DFT results

- polar orthorhombic (Pca21) ZrO₂ with Sn on 6.25% of the cation sites, (001) film at 0% biaxial strain, one quasi-random Zr30Sn2O64 cell: r2SCAN+rVV10 mean Born effective charge of Sn 4.61 e, mean Born effective charge of Zr 5.36 e, mean Born effective charge of O -2.66 e
- clean cubic TaN(100) in a distorted geometry, O atom (bonded to Mo, and to Ta of the surface) of intact adsorbed MoOCl4, coverage 0.65 per nm²: r2SCAN ΔSCF on r2SCAN+rVV10 geometries (remark: not checked against measurements; the thin slab distorts; the surface is metastable, as it has a lower form; partly dissociated, with a bond stretched by over 18%; the slab is probably too thin, so it may be 0.4 eV off; at best metastable, as a reacted form is lower) core-level O 1s binding-energy shift (relative to O bonded to Mo in gaseous MoOCl4, after adding the adsorbate-free surface's work function) -6.10 eV, initial-state part of the O 1s shift (relative to O bonded to Mo in gaseous MoOCl4, after adding the adsorbate-free surface's work function) -3.74 eV, final-state (screening) part of the O 1s shift (relative to O bonded to Mo in gaseous MoOCl4, after adding the adsorbate-free surface's work function) -2.36 eV
- H–Si(100)(2×1) with one Si–H bond per dimer atom, band of the rock of CH3 bonded to C (mixed with the C-C stretch of CH3 bonded to C; rock of CH3 bonded to N; the lower in wavenumber of 2 such; 3 modes per cell) at the reacting site after the step Si-H* + Hf(NEtMe)4 → Si-Hf(NEtMe)3* + HNEtMe, 1.2 nm² cell: r2SCAN+rVV10 (remark: not checked against measurements; the product may have lower forms) infrared intensity (per cell, field normal to the surface) 2.4 km/mol
- MoO₂Cl–Cl bond-breaking step MoO₂Cl₂* → MoO₂Cl* + Cl* on Si-terminated t-MoSi₂(112) with 4.0 N(CH₃)₂ nm⁻² preadsorbed, 1.24 nm² cell: harmonic transition-state theory on RPBE//rev-vdW-DF2 (remark: the surface itself rearranges; it may split as it lands; the saddle has no imaginary mode on a rigid slab; may be too fast, as any rise to the separated fragments isn't counted) log10 of the forward rate constant in s⁻¹ (200 °C) 10.7, log10 of the forward rate constant in s⁻¹ (300 °C) 11.1, log10 of the forward rate constant in s⁻¹ (400 °C) 11.3